Calculated properties

At the r²SCAN level, rhombohedral LaPrAl₂O₆ (lanthanum praseodymium aluminum oxide) (R32, rhombohedral) shows a density of 6.59 g/cm³ and an energy above competing phases of 1 meV/atom. According to HSE06, LiCuIn2Te4 (P2221) has a calculated least direct gap of 1.53 eV and a calculated band gap with spin-orbit coupling of 1.28 eV. At the r²SCAN level, GaSiO2(BO3) (P1) shows a volume of 10.6 Å³/atom. At the r²SCAN level, monoclinic Y₂RuO₅ (yttrium ruthenium oxide) (C2/m, monoclinic) shows a volume of 13.2 Å³/atom. According to an independent-particle absorption spectrum (r2SCAN+rVV10, shifted to HSE06's gap), MgAl2Se4 (P-3m1) (gap: HSE06, wavelength: 589, thickness: 500) has a calculated height of the onset of absorption above the band gap of 1.20 eV, a refractive index at 589 nm of 2.48 and a birefringence at 589 nm of 0.079. At the HSE06 level, Th5AsP3 (Cm) shows a volume of 27.4 Å³/atom. According to r2SCAN+U, orthorhombic GaAlVO₄ (gallium aluminum vanadium oxide) (Imma, orthorhombic) has a magnetic moment of 0.00 μB/atom. According to PBEsol, orthorhombic Ni-Pd-Cu compound NiPd₃Cu₂ (Cmmm, orthorhombic) has a magnetic moment of 0.21 μB/atom. According to r²SCAN, monoclinic Ba-V-Ag compound Ba₃V₄Ag₃ (P2₁/m, monoclinic) has a calculated band gap of 0.00 eV. At the r²SCAN level, La2Th2Pu (R-3m) shows a volume of 33.4 Å³/atom. According to r²SCAN, trigonal Sn₅C (tin carbide) (P3̄m1, trigonal) has a volume of 32.5 Å³/atom. According to HSE06, trigonal Co₂Fe₄O₉ (cobalt iron oxide) (P3̄c1, trigonal) has a calculated least direct gap of 2.87 eV. At the r2SCAN+U level, monoclinic Mo₃O₈ (molybdenum oxide) (P2/c, monoclinic) shows a calculated band gap of 2.26 eV. At the r²SCAN level, MoRh7 (P-6m2) shows a volume of 13.9 Å³/atom. At the r²SCAN level, monoclinic TaAs₃ (tantalum arsenide) (C2/m, monoclinic) shows a density of 8.97 g/cm³, an energy above competing phases of 178 meV/atom, a cohesive energy of 4.37 eV/atom and a states at Fermi level of 0.36 per eV per atom. At the r2SCAN+U, by a search for non-collinear orders level, triclinic Cu₉Mg₈Fe₃Sb₄O₂₇ (P1, triclinic) shows a net moment with spins free to turn of 2.22 μB per formula unit.